Compound  Space group  Case  Functional  Result
LaF3 (0001)  -  top La atom (originally bonded to 9 F) carrying 1 tfac (the surface has 1 F fewer; tfac = trifluoroacetylacetonate), surface unit cell of 1.33 nm²  r2SCAN+rVV10  Bader net atomic charge (NAC) of La 2.39 e; sum of the Bader charges of the ligands -0.78 e; Δz(La), outward positive 0.08 Å; minimum bond length of the La atom to the surface 2.42 Å; number of remaining La–surface bonds 8
orthorhombic strontium bismuth tantalum oxide  #36  lanthanum substituting for bismuth  DFT (r2SCAN)  net atomic charge of La from Bader analysis, defect charge state +4 2.22 e; net atomic charge of La from Bader analysis, defect charge state +2 2.24 e; net atomic charge of La from Bader analysis, defect charge state 0 2.22 e